DFT results

cubic perovskite barium zirconate, +3% biaxial strain in the (001) plane, other dimensions held by DFT-r2SCAN (remark: doubtful) → hole conductivity effective mass (directional harmonic mean) 1.311 m_e
Sc2GaAlO6 (space group R3) by PBEsol+U (remark: doubtful) → hole conductivity effective mass (directional harmonic mean) 1.276 m_e
3C-silicon carbide by PBEsol+D3 → hole conductivity effective mass (directional harmonic mean) 0.497 m_e; vs experiment: hole mass 0.45 m_e (3C)
W₃MoTe₈, nanosheet by DFT-PBEsol → hole conductivity effective mass (directional harmonic mean) 0.478 m_e
TiHfSr₃O₇ (space group I4mm) by DFT-r2SCAN → hole conductivity effective mass (directional harmonic mean) 1.430 m_e
YSc3In2N6 (space group Cm), -2.25% uniaxial strain along [100], other dimensions held by WC → hole conductivity effective mass (directional harmonic mean) 0.586 m_e
SnGe2SiO8 (space group C2/m), -1% biaxial strain in the (001) plane by MS2 → hole conductivity effective mass (directional harmonic mean) 1.413 m_e
AgSrSH (space group P4/nmm) by LAK (remark: doubtful) → hole conductivity effective mass (directional harmonic mean) 1.180 m_e
WMoSe2Te2 (space group P3m1) by MS2 → hole conductivity effective mass (directional harmonic mean) 1.145 m_e
Li₂NaF₃ (space group P2/m) by DFT-PBE (remark: doubtful) → hole conductivity effective mass (directional harmonic mean) 2.623 m_e
TaSbO₅ (space group Amm2) by DFT-PBEsol → hole conductivity effective mass (directional harmonic mean) 1.944 m_e, Γ-point frequency of the computational cell's topmost phonon branch 985.8 cm⁻¹
AlB2N3 (space group Cmc21) by optB88-vdW (remark: doubtful) → hole conductivity effective mass (directional harmonic mean) 1.091 m_e